{"formula": "Zr2FeSe2S2", "sg": "Cm", "case": "+1% biaxial strain in the (001) plane", "xc": "PBE", "net spin moment [Bohr magnetons per atom]": 0.29}
{"formula": "GdYPt2Bi2", "sg": "R3m", "xc": "HSE06", "maximum site-projected spin moment [μ_B]": 6.909}
{"formula": "lithium tantalum niobium oxide Li2TaNbO6", "sg": "R3", "case": "+2.4% biaxial strain in the (0001) plane", "xc": "AM05", "elastic strain energy [meV atom⁻¹]": 7.782, "mean in-plane normal stress in the tension-positive convention [GPa]": 4.670}
{"formula": "MoZrN2", "sg": "P4/mmm", "xc": "PBEsol", "wavenumber of the lowest-lying optical phonon at the Brillouin zone centre (negative if imaginary) [cm^-1]": -120.3}